ZnMoN$_2$ (No. 186); r2SCAN; mass that the first step takes up as Cu 6.7 %
InHf$_3$N$_2$ (No. 194); r2SCAN; mass that the first step takes up as Cu 18.7 %
Ti$_2$Ni$_2$Si$_3$ (No. 63); r2SCAN; mass that the first step takes up as Cu 85.5 %
Y$_2$N (No. 166); r2SCAN; mass that the first step takes up as Cu 33.1 %
La$_4$Ni$_2$InB$_6$ (No. 166); r2SCAN; mass that the first step takes up as Cu 19.6 %